DFT results

* iron-tantalum-boron-carbon glass (67 at.% Fe, 5 at.% Ta, 22 at.% B and 6 at.% C): r2SCAN (remark: a learned potential made the glass) harmonic vibrational heat capacity per unit mass at 100 K 0.203 J/(g K), harmonic vibrational heat capacity per unit mass at 150 K 0.296 J/(g K), harmonic vibrational heat capacity per unit mass at 200 K 0.356 J/(g K), harmonic vibrational heat capacity per unit mass at 250 K 0.394 J/(g K), harmonic vibrational heat capacity per unit mass at 300 K 0.420 J/(g K), harmonic vibrational heat capacity per unit mass at 400 K 0.451 J/(g K)